When TaNb₄ [I4/mmm] is calculated with PET-OMAD-S (machine-learned potential), the lowest zone-center optical phonon frequency (negative if imaginary) is 62.64 cm-1.
When Al₅AsSb₄ [R3m] is calculated with PBEsol, the lowest zone-center optical phonon frequency (negative if imaginary) is 37.27 cm-1, the average lattice thermal conductivity at room temperature is 25.97 W m-1 K-1, the basal-plane (⊥ c) lattice thermal conductivity at room temperature is 28.40 W m-1 K-1 and the direction-averaged lattice contribution to the thermal conductivity at room temperature with every element isotopically pure is 26.37 W m-1 K-1.
We ran PET-OMAD-S (machine-learned potential) on TaMo₇ [Cmmm] and found that its lowest zone-center optical phonon frequency (negative if imaginary) is 144.3 cm-1.
When Ni₂AuCd [P4/mmm] (uniaxial strain ε = -0.5% along [100]) is calculated with PET-MAD-S 1.6 (machine-learned potential), the lowest zone-center optical phonon frequency (negative if imaginary) is 94.89 cm-1.
When B19 MoRh [Pmma] (+4.5% shear deformation between [100] and [001]) is calculated with HSE06, the lowest zone-center optical phonon frequency (negative if imaginary) is 128.1 cm-1.
We ran PET-OMat-S (machine-learned potential) on VCo₃Al₂ [P4/mmm] (ε = +2.4% along [001], all other strain components zero) and found that its lowest zone-center optical phonon frequency (negative if imaginary) is 142.4 cm-1.
When MgCd₃HgS₅ [R3m] is calculated with r2SCAN, the lowest zone-center optical phonon frequency (negative if imaginary) is 22.37 cm-1, the average lattice thermal conductivity at room temperature is 2.880 W m-1 K-1, the basal-plane (⊥ c) lattice thermal conductivity at room temperature is 3.836 W m-1 K-1 and the direction-averaged lattice contribution to the thermal conductivity at room temperature with every element isotopically pure is 2.958 W m-1 K-1.
We ran PET-MAD-S 1.6 (machine-learned potential) on Mg2GeSiAs4 [I-42m] and found that its lowest zone-center optical phonon frequency (negative if imaginary) is 81.62 cm-1.
We ran SevenNet-0+D3(BJ) (machine-learned potential) on Be2Zn3Se4Te [R3m] and found that its lowest zone-center optical phonon frequency (negative if imaginary) is 36.44 cm-1.
When Hg₃SbS₄ [P4̄3m] is calculated with optB88-vdW, the lowest zone-center optical phonon frequency (negative if imaginary) is 19.50 cm-1.
We ran r2SCAN on monoclinic yttria [C2/m] (uniaxial strain ε = +2.25% along [100]) and found that its lowest zone-center optical phonon frequency (negative if imaginary) is 93.20 cm-1.
We ran r2SCAN on In2B2PSbAs2 [Pm] (remark: doubtful: the k-mesh, or the interpolation on it, may be too coarse) and found that its lowest zone-center optical phonon frequency (negative if imaginary) is 58.31 cm-1.
When ScSn₃C₃N [Pm] is calculated with HSE06, the lowest zone-center optical phonon frequency (negative if imaginary) is 99.24 cm-1.
We ran SevenNet-0 (machine-learned potential) on Rh₅Ni [P4/mmm] and found that its lowest zone-center optical phonon frequency (negative if imaginary) is 70.34 cm-1.
We ran r2SCAN on Ba₄Hf₃PbO₁₂ [P4/mmm] and found that its lowest zone-center optical phonon frequency (negative if imaginary) is 54.64 cm-1, its mean high-frequency relative permittivity is 4.617 and its n_avg (long-wavelength limit, mean over directions) is 2.149.
We ran PBEsol on CoPtF₆ [R3̄] ((101̄0) plane strained biaxially by -0.8%) and found that its lowest zone-center optical phonon frequency (negative if imaginary) is 137.1 cm-1.
When In₄AlP₄Sb [R3m] is calculated with PET-OMat-S (machine-learned potential), the lowest zone-center optical phonon frequency (negative if imaginary) is 35.41 cm-1.
When Hf2TaSn [Cmcm] is calculated with r2SCAN, the lowest zone-center optical phonon frequency (negative if imaginary) is 70.81 cm-1.
When Nb2Mo2CN2 [Imm2] is calculated with PBEsol, the lowest zone-center optical phonon frequency (negative if imaginary) is -131.0 cm-1.
We ran r2SCAN on MgCd₂Be₂Te₅ [I4̄m2] (+1.12% shear deformation between [001] and [110]) and found that its lowest zone-center optical phonon frequency (negative if imaginary) is 31.45 cm-1, its mean high-frequency relative permittivity is 6.721 and its n_avg (long-wavelength limit, mean over directions) is 2.592.
We ran r2SCAN on NaLuPo₂ [R3̄m] and found that its lowest zone-center optical phonon frequency (negative if imaginary) is 69.47 cm-1, its mean high-frequency relative permittivity is 7.728, its n_avg (long-wavelength limit, mean over directions) is 2.780 and its linear birefringence (e-ray index minus o-ray index) is -0.432.
We ran PBEsol on TlGa₂Al₃As₆ [P3m1] and found that its lowest zone-center optical phonon frequency (negative if imaginary) is 25.76 cm-1.
When W₄S₅Se₃ [P3m1] (pressure: 1.5 GPa) is calculated with CHGNet 0.3.0+D3(BJ) (machine-learned potential), the lowest zone-center optical phonon frequency (negative if imaginary) is 12.19 cm-1.
When Mg₂Zn₃S₃Se₂ [R3m] is calculated with r2SCAN, the lowest zone-center optical phonon frequency (negative if imaginary) is 39.27 cm-1.
We ran PBEsol on Li₄IrO₄ [C2/m] (remark: not the ground state) and found that its lowest zone-center optical phonon frequency (negative if imaginary) is -141.2 cm-1.
We ran PBEsol+D3 on cubic cadmium telluride (uniaxial strain ε = -0.8% along [110]) and found that its lowest zone-center optical phonon frequency (negative if imaginary) is 156.8 cm-1.
When Bi₄O₇ [P1̄] is calculated with r2SCAN, the lowest zone-center optical phonon frequency (negative if imaginary) is 51.56 cm-1, the mean high-frequency relative permittivity is 6.093 and the n_avg (long-wavelength limit, mean over directions) is 2.468.
When ZrMo2O8 [C2/m] (+2.25% shear strain between [100] and [010]) is calculated with r2SCAN+D3(BJ), the lowest zone-center optical phonon frequency (negative if imaginary) is 70.77 cm-1.
When cubic titanium disulfide is calculated with LDA, the lowest zone-center optical phonon frequency (negative if imaginary) is 103.0 cm-1.
We ran HISS on SrMg2In [F-43m] and found that its lowest zone-center optical phonon frequency (negative if imaginary) is 109.7 cm-1.
When BaPb2F6 [Immm] is calculated with SevenNet-0 (machine-learned potential), the lowest zone-center optical phonon frequency (negative if imaginary) is 38.24 cm-1.
When CsCuF₅ [C2/m] (in the CsAgF₅ lattice) is calculated with HSE06, the lowest zone-center optical phonon frequency (negative if imaginary) is 24.79 cm-1.